With r²SCAN, we obtain for substitutional F solute on the O site at the (0001) deformation fault (I2) in ZnO (zinc(II) oxide) (P6_3mc, No. 186) (charge +1) (remark: not checked against measurements) a dopant segregation energy at the site closest to the fault plane, taken from the side of the polar fault with the lower dopant energy, negative values meaning segregation is favored of 0.064 eV and a dopant segregation energy at the most favorable site near the fault, taken from the side of the polar fault with the lower dopant energy, negative values meaning segregation is favored of 0.000 eV.
Calculations on an O atom (bonded to 3 In and 1 Ga; 3.75 Å from the defect) at interstitial H (charge +1; as a hydroxyl; nearest metals Ga at 2.4 Å, In at 2.7 Å, Ga at 2.8 Å, Ga at 3.0 Å and In at 3.2 Å) in amorphous In-Ga-O with In:Ga = 2:1 with HSE06 on r2SCAN geometries (remark: such values missed their lab check; a learned potential made the glass) yield a ¹⁷O quadrupolar coupling constant C_Q of 2.43 MHz.
With PBE0-D3(BJ)//ωB97X-D3(BJ), we obtain for dissociative electron capture by gaseous MoCl(CO)2 to give Mo(CO)2⁻ and atomic chlorine (remark: not checked against measurements; a ground state's spin is unsure) a thermochemical onset at 0 K of 3.04 eV.
Calculations on a C atom (bonded to 2 H, N and C; one of 4 alike) of gaseous tetrakis(ethylmethylamido)tin (Sn(NEtMe)4) (isolated molecule) with r2SCAN on r2SCAN+rVV10 geometries yield a C Bader charge (ground state) of 0.41 e, a QTAIM charge of C in the presence of the core hole, including the hole's charge of -0.75 e and an initial-state C 1s CLS range over like atoms (max − min) of 0.16 eV.
Calculations on a Zn atom (bonded to 5 O; 2.66 Å from the defect) at interstitial H (charge -1; as a hydroxyl; nearest metals Ga at 2.3 Å, Ga at 2.4 Å, Zn at 2.4 Å, In at 2.6 Å and Zn at 2.7 Å) in am-InGaZnO4 with r²SCAN (remark: not checked against measurements; a learned potential made the glass; it may ionize in a larger cell; metals trap two of the electrons, and in HSE06 such forms are almost never as stable as charge +1; includes a lasting rearrangement of the glass; without the cell's charged background, about 0.2 eV higher per unit of positive charge; with the core hole its sign may differ) yield a Zn 1s XPS binding energy shift (initial-state approximation) referenced to the mean of all Zn sites in the defect-free film of -0.47 eV and an initial-state Zn 1s core-level binding energy shift relative to the same atom in the defect-free structure of 0.02 eV.
Calculations on wurtzite-type AlN with scandium substituted on 41.7% of the cation sites (stress-free, one quasi-random Al28Sc20N48 cell, uniform polarization reversal through the layered hexagonal structure) with PBEsol (remark: not checked against measurements) yield an energy offset of the reversed-polarization state from the starting state, without dopant migration of -2.2 meV per formula unit.
Calculations on an O atom (in H2HfO2; bonded to H and Hf) of the adsorbed product of the step O-H* + O-Hf(OH)3* → (O)2Hf(OH)2* + H2O (earlier: HfCl4 binds at O-H and loses Cl as HCl, then H2O replaces the grafted group's Cl with OH, releasing HCl (three times)) on hydroxylated monoclinic HfO2(-111), with 2.3 terminal OH and 2.3 bridging OH per nm² (coverage 0.76 per nm²) with r2SCAN on r2SCAN+rVV10 geometries (remark: the product may have lower forms) yield an O Bader charge (ground state) of -1.30 e, a QTAIM charge of O in the presence of the core hole, including the hole's charge of -0.74 e and a change in adsorbate Bader electron population from the ground state to the core-hole state (overestimates electron transfer) of 0.26.
With TASK on r2SCAN geometries, we obtain for Si-doped GaN (P63mc, 6.25% of N sites substituted, 2.7×10²¹ cm⁻³) (periodic array of neutral dopants, at the undoped r2SCAN lattice, no spin-orbit coupling) (remark: not checked against measurements; the valence band edge is ill-defined) a calculated mean energy of the third-lowest majority-spin impurity band in the gap (above the valence band edge) of 1.28 eV, a calculated bottom of the third-lowest majority-spin impurity band in the gap (above the valence band edge) of 0.66 eV, a calculated top of the third-lowest majority-spin impurity band in the gap (above the valence band edge) of 1.84 eV, a filling of the third-lowest majority-spin impurity band in the gap of 81 %, a share on Si of the third-lowest majority-spin impurity band in the gap of 25 % and a share on Si's neighbors of the third-lowest majority-spin impurity band in the gap of 32 %.